Computed values

scheelite-type BaWO4 (space group I41/a), ion: H, by: interstitial, directions: 3 / a learned potential (on structures that it relaxed and DFT didn't) / MLIP hydrogen interstitial migration energy for three-dimensional diffusion: 0.503 eV
Mg2HgZn2Se5 (space group Cm) / r2SCAN+rVV10 / ρ_calc: 5.14 g/cm3 / energy above the convex hull of competing phases: 29 meV per atom / cohesive energy (E_coh): 3.07 eV/atom
LuAgSe₂ (space group P2₁2₁2₁), face: (0 0 1), atoms: as cut / a search for surface states (r2SCAN+rVV10) / computed total in-gap energy width of surface states: 0.08 eV / computed in-gap extent of occupied surface states above the bulk VBM: 0.00 eV / computed in-gap extent of unoccupied surface states below the bulk CBM: 0.08 eV
Hf₄C₃As (space group P6₃/mmc) / DFT-r2SCAN / bulk modulus B: 209 GPa
MgAu₅Ga(113) slab (space group P4/mmm) / DFT-r2SCAN / surface energy σ: 0.8 J/m^2
La₅Te₇ (space group P1̄) / r2SCAN+rVV10 / bulk modulus B: 33 GPa
TaBeGa(201̄) slab (space group C2/m) / DFT-r2SCAN / surface energy σ: 2.2 J/m^2
TlAgCdTe₃(010) slab (space group Cm) / r2SCAN+rVV10 / IP: 5.2 eV
Nb₃Te(100) slab (space group Pm3̄n) / DFT (LDA) / E_vac − EF: 4.1 eV
Ag3BiTe3 (space group R-3) / DFT-r2SCAN / magnetization M: 0.0 μB/atom
Mo₂SeS₃ (space group P6̄m2) / r2SCAN+rVV10 / ρ_calc: 5.44 g/cm3 / energy above the convex hull of competing phases: 9 meV per atom / cohesive energy (E_coh): 4.91 eV/atom
β-Nb₂C, dilute limit of Bi doping / DFT-r2SCAN / bismuth heat of solution: 4.56 eV / enthalpy of solution of Bi at saturation: 4.56 eV / ΔV_rel(Bi): 6.6 Å³